Computed values

crystal & symmetry & theory & result \\
\hline
Ti2MoPd & Fm-3m & r²SCAN & ρ 8.051 g cm⁻³; average nearest-neighbor distance 2.713 Å; cell parameter a 6.265 Å; average nearest-neighbor distance at the 8-coordinate Ti site 2.713 Å \\
LaY$_3$O & P4/mmm & r²SCAN & ρ 5.469 g cm⁻³; average nearest-neighbor distance 2.674 Å; cell parameter a 4.797 Å; c-axis lattice parameter 5.564 Å; mean interatomic distance between lanthanum and its 2 nearest neighbouring atoms 2.782 Å; mean interatomic distance between yttrium and its 2 nearest neighbouring atoms 2.729 Å \\